DFT-r2SCAN run on WCrRh₆ (#123) finished: ρλ along the worst axis = 8.11 ×10⁻¹⁶ Ω m², spin polarization of the current = 4 %
DFT-r2SCAN run on hexagonal tantalum disilicide finished: ρλ along the worst axis = 20.3 ×10⁻¹⁶ Ω m²